Computed values

a-InGaZnO (In:Ga:Zn = 5:1:6), O atom (bonded to 2 In and 2 Zn; 3.14 Å from the defect) at an O vacancy (charge 0; the missing O was bonded to 1 In and 3 Zn; nearest metals In at 1.5 Å, Zn at 1.8 Å, Zn at 1.9 Å, Zn at 2.6 Å and Zn at 3.0 Å) by HSE06 on r2SCAN geometries (remark: such values missed their lab check; a learned potential made the glass) => quadrupole coupling C_Q of ¹⁷O 2.52 MHz
Pd$_{2}$Be (space group I4/mmm) by r2SCAN + Boltzmann transport (remark: this method missed its lab check) => phonon-limited resistivity at 673 K (along a) 7.21 μΩ cm, phonon-limited resistivity at 673 K (along c) 11.8 μΩ cm, phonon-limited resistivity at 673 K (averaged over directions) 8.29 μΩ cm
α-alumina, Nb-for-Al substitution (NbAl) by DD-RSH-CAM => distance from the Nb atom to its nearest neighbour, O (charge -1) 2.11 Å, displacement of the Nb atom from the lattice site (charge -1) 0.03 Å
aluminum (space group Fm$\bar{3}$m), open step edge parallel to [11$\bar{2}$] between (111) terraces, no reconstruction, monolayer-high, from the (354) vicinal surface with 11.4 Å wide terraces by PBEsol (remark: the same calculation in r2SCAN+rVV10 missed its lab check) => step formation energy per period 490 meV, step formation energy per length 99.6 meV/Å
gas-phase ion-pair formation e⁻ + CH3C≡CH → CH3CC⁺ (rearranged) + H⁻ + e⁻, parent molecule: propyne by ωB97M-V//ωB97X-D3(BJ) (remark: not checked against measurements) => thermochemical threshold energy at 0 K 13.37 eV
β-Si$_{3}$N$_{4}$(0001) surface with 6.0 NH$_{2}$/nm² and 6.0 NH/nm², reaction N-H* + Hf(NEtMe)4 → N-Hf(NEtMe)3* + HNEtMe (first ligand exchange), in-plane supercell area 1.50 nm² by ωB97M-V//r2SCAN+rVV10 (remark: r2SCAN+rVV10 missed its lab check on barriers; includes a rearrangement after desorption) => overall barrier (largest rise from any state to a later one, desorption included) 0.92 eV
substitutional P on the S site of freestanding single-layer Janus WSSe (2H phase) by HSE06 (remark: such sites, shapes and spins missed their lab check) => net spin moment (charge -1) 0.0 μB, distance from the P atom to its nearest neighbour, W (charge -1) 2.44 Å, Bader charge of the P atom (charge -1) -0.57 e
4H-silicon carbide, B-for-Si substitution paired with the Si vacancy (BSi–VSi), lowest-energy structure on the migration pathway by HSE06 (remark: a rival form or path lies close; the pair may not be bound; the supercell may bias an open shell's anisotropy; not checked against measurements) => lowest principal value of the elastic dipole (positive if it expands the crystal) (charge -2, Fermi level at the valence band top) -9.7 eV, middle principal value of the elastic dipole (positive if it expands the crystal) (charge -2, Fermi level at the valence band top) -4.8 eV, highest principal value of the elastic dipole (positive if it expands the crystal) (charge -2, Fermi level at the valence band top) -0.6 eV
low quartz (silica), Zr-for-Si substitution paired with the F interstitial (Zr$_{Si}$–F$_{i}$), charge -1, atom: Zr with 4 O at 1.97 to 2.02 Å and 1 F at 2.01 Å, part of the defect by r2SCAN ΔSCF (remark: such values missed their lab check, which had only other elements) => core-level Zr 3d binding-energy shift (relative to Zr on Si's site at charge 0) -1.29 eV, initial-state part of the Zr 3d shift (relative to Zr on Si's site at charge 0) -1.29 eV, final-state (screening) part of the Zr 3d shift (relative to Zr on Si's site at charge 0) 0.00 eV
Li–Mo pair (neutral atoms, isolated), lowest electronic state found, classical scattering, repulsive part of the potential, vs. center-of-mass energy by scalar-relativistic CCSD(T) (remark: not checked against measurements; less sure, as one determinant describes the pair poorly) => momentum-transfer cross section (at 100 eV) 1.97 Å², momentum-transfer cross section (at 300 eV) 1.02 Å², momentum-transfer cross section (at 1000 eV) 0.441 Å², momentum-transfer cross section (at 3000 eV) 0.167 Å²
aqueous V-O scission with H$_{2}$O$_{2}$ as the etching species (no O-O cleavage, VO(OH)$_{2}$-OVO(OH)$_{2}$ cluster for V$_{2}$O$_{5}$), 3 extra explicit H2O, [etchant] = 1 M, incoming ligand coordinates to the metal first by ωB97M-V/SMD//B3LYP-D4 (remark: this method missed its lab check; the metal has fewer neighbors than in many solids, so may react far more easily than its film; the metal may hold too few waters; ωB97M-V's barriers on metals are below measured ones; forms with a further bridge, which can be much lower, were left out) => gas-phase electronic part of the Gibbs energy barrier at 25 °C -43.3 kJ/mol, continuum solvation part of the Gibbs energy barrier at 25 °C 18.9 kJ/mol, zero-point part of the Gibbs energy barrier at 25 °C 12.0 kJ/mol, thermal enthalpy part of the Gibbs energy barrier at 25 °C -4.3 kJ/mol, entropic (-TΔS) part of the Gibbs energy barrier at 25 °C 64.6 kJ/mol
amorphous TiO$_{2}$ with 4.1×10¹⁴ OH/cm², reaction [C2H5O]* + HfCl4 → Cl* + [C2H5O]HfCl3 at a full inhibitor layer of ethanol (bound by EtOH + OH* → C2H5O* + H2O; 4.1 per nm²), less one molecule per cell,, A = 1.46 nm², P = 10 Pa by transition-state theory on rev-vdW-DF2//r2SCAN+rVV10 (remark: not checked against measurements; a higher saddle may lie on the way; in the adsorbed product the ligand only bridges to the surface; no saddle was found; one patch of a glass that a learned potential made; the product can fall back, so it assumes a further step that takes 1 s; the products lie above the transition state; with estimated vibrations) => log10 of the net rate per site in s⁻¹, ignoring competing reactions (150 °C) 0.6, log10 of the net rate per site in s⁻¹, ignoring competing reactions (250 °C) 3.9, log10 of the net rate per site in s⁻¹, ignoring competing reactions (350 °C) 4.1